First-principles data

[HSE06 on r2SCAN geometries] amorphous InGaZnO4 (cooled at 3 K/ps), O atom (bonded to 1 In, 1 Ga and 1 Zn; 2.36 Å from the defect) at an O vacancy holding one H (charge -1; as H on metal; the missing O was bonded to 2 Ga and 1 Zn; nearest metals Ga at 1.6 Å, Zn at 1.7 Å, Ga at 2.1 Å, Ga at 3.1 Å and Zn at 3.5 Å) (remark: such values missed their lab check; a learned potential made the glass; it may ionize in a larger cell; metals trap two of the electrons, and in HSE06 such forms are almost never as stable as charge +1; the sign means little, as η is near 1): electric quadrupole coupling constant C_Q of the O-17 nucleus = -4.40 MHz